r2SCAN+rVV10 gives cubic Mg1 Po1 (F4̄3m) (temperature: 300) a κ_L along the highest-κ direction at 300 K (r2SCAN, BTE) of 8.35 W/mK, a smallest eigenvalue of the κ_L tensor at 300 K (r2SCAN-BTE) of 8.35 W/mK, a lattice thermal conductivity anisotropy ratio κ_max/κ_min at 300 K (BTE, r2SCAN) of 1.00, a mean κ_lat at 300 K with no phonon–isotope scattering (r2SCAN phonon BTE) of 8.36 W/mK, a mean relative spectral width of the phonon modes at 300 K from Boltzmann transport theory at the r²SCAN level of 2.1 % and a cutoff MFP giving half of the total lattice thermal conductivity at 300 K by the BTE with the r2SCAN meta-GGA of 337.8 nm.

DFT (r2SCAN) predicts that xenotime YPO₄ (temperature: 300) has a κ_L along the highest-κ direction at 300 K (r2SCAN, BTE) of 22.41 W/mK, a r2SCAN phonon thermal conductivity κ_ph in the direction of poorest heat conduction at 300 K of 14.68 W/mK, a κ_L,max/κ_L,min (r2SCAN, 300 K) of 1.5, a mean κ_lat at 300 K with no phonon–isotope scattering (r2SCAN phonon BTE) of 17.29 W/mK, an average frequency-normalised phonon broadening at 300 K at the r2SCAN level of 0.9 % and an off-diagonal fraction κ_OD/κ_L at 300 K (BTE, r2SCAN) of 2 %.